Simulation summary

compound & symmetry & theory & result \\
\hline
BaNiB₂O₅ & P1, #1 & r²SCAN+U & magnetization M 0.00 μ_B/atom \\
TiIr₂Pt & P4/mmm, #123 & DFT (r2SCAN) & color coordinate L* 84; a* 1; CIELAB b* -2; CIELAB chroma C* 2 \\
FrCr(CO₃)₂ & R-3, #148 & r²SCAN+U & magnetization M 0.30 μ_B/atom \\
Sc₂InIO₈ & Cmmm, #65 & r²SCAN shifted to the HSE06 gap & refractive index n along [100] at λ = 589 nm 2.00; index of refraction along b at a wavelength of 589 nm 1.92; n (E ∥ c, λ = 589 nm) 2.06 \\
Ta₆Rh₅Ir & Immm, #71 & DFT (r2SCAN) & enthalpy of formation -0.53 eV per atom \\
Sr2FeGeO6 & Fm-3m & r²SCAN+U & crystal density 5.86 g/cc \\
Ba₂CuWO₆ & I4/mmm, #139 & DFT (r2SCAN) & ab-plane hole mass 4.7 mₑ; m_h* along c 0.85 mₑ \\
ScV₂Pt₉ & P4/mmm, #123 & DFT (r2SCAN) & magnetic moment on the vanadium atom 1.58 μB \\